Rb₂TeBr₄ in I4/mmm, tetragonal (fixed Rb₂SeBr₄ cell) was studied in GW (G₀W₀@PBEsol), where its calculated Eg (direct) equals 3.872 eV.

Within GLLB-SC, InAlPSb in Pmm2 is found to have a calculated Eg (direct) of 0.773 eV.

ZnS in P3m1, trigonal ([0001]–[1-100] shear strain: +5.4%) was studied in r²SCAN, where its calculated Eg (direct) equals 2.628 eV. Experiment gives unstrained ZnS (β, F-43m) a band gap of 3.6 eV (0 K).

Within HSE, BaSrCdAs₂ in Cmc2₁, orthorhombic (fixed BaSrMgAs₂ cell) is found to have a calculated Eg (direct) of 1.242 eV.